First-principles data

Q: What does DFT-HSE06 give for the Mg<sub>Hf</sub>–N<sub>O</sub> center in monoclinic HfO<sub>2</sub> (P2<sub>1</sub>/c) (charge +2, spin 1/2, on the O site with 3 Hf at a mean 2.08 Å, about C1 symmetry, nucleus: Hf with 6 O at 2.00 to 2.26 Å and 1 N at 2.61 Å, 2.61 Å from the atom with the most spin) (remark: the isotropic part lacks core polarization)?
A: The A<sub>iso</sub>(¹⁷⁷Hf) is -13.6 MHz and the axial hyperfine constant b of hafnium-177 with A∥ = a + 2b is 2.67 MHz.

Q: What does DD-PBE0 on HSE06 geometries give for Cu on Hf's site in HfZrO4 (Pc) (polar orthorhombic phase, Hf and Zr in alternate (001) planes, charge -1, spin 1, about C1 symmetry, nucleus: Hf with 7 O at 2.03 to 2.32 Å, 3.71 Å from the atom with the most spin) (remark: hardly checked against measurements for such a metal; the isotropic part lacks core polarization)?
A: The A<sub>iso</sub>(¹⁷⁷Hf) is 1.93 MHz and the axial hyperfine constant b of hafnium-177 with A∥ = a + 2b is 0.61 MHz.

Q: What does PBEsol on HSE06 geometries give for a vacancy of O next to interstitial H in HfSiO4 (I41/amd) (charge 0, spin 1/2, about Cs symmetry, nucleus: Hf with 7 O at 2.12 to 2.25 Å, with the most spin) (remark: hardly checked against measurements for such a metal; this charge is never the stable one; the orbital term is left out, and may be large; the isotropic part lacks core polarization)?
A: The A<sub>iso</sub>(¹⁷⁷Hf) is 72.4 MHz and the axial hyperfine constant b of hafnium-177 with A∥ = a + 2b is 10.4 MHz.